RPA@r2SCAN gives SrB₂O₃F₂ (space group P31m, #157) a formation energy of -3.19 eV per atom. r2SCAN+rVV10 gives LiCdCl3 (space group C2/m) (remark: doubtful: it includes the strain energy of another functional's geometry) a formation energy of -1.58 eV per atom. PBEsol predicts that Au₂In (space group P6₃/mmc, #194) has a formation energy of -0.11 eV per atom. HSE06 predicts that HfPd9Sn2 (space group P4/mmm) has a formation energy of -0.81 eV per atom.